Computed values

At the r²SCAN level, In2Ga2B4AsP7 (P1) (P1 ordering, 25% unlike pairs) shows an energy per atom referenced to the P1-ordered phase with 32% unlike pairs of 23.57 meV/atom.